r2SCAN+U predicts that trirutile nickel antimonate has a mean Bader effective charge Q_B of Ni of 1.40 e, a mean Bader effective charge Q_B of Sb of 3.11 e and a mean Bader effective charge Q_B of O of -1.27 e.